Calculated properties

* monoclinic TiFePt<sub>3</sub> (C2/c): DFT-r2SCAN saturation magnetisation μ_0M_s 0.53 T, electron spin polarisation at ε<sub>F</sub> -21 %
* monoclinic Na<sub>2</sub>USnTe<sub>4</sub> (P2/m): r2SCAN+rVV10 mean Na Bader volume 10.3 Å³, mean U Bader volume 23.2 Å³, mean Sn Bader volume 25.2 Å³, mean Te Bader volume 46.9 Å³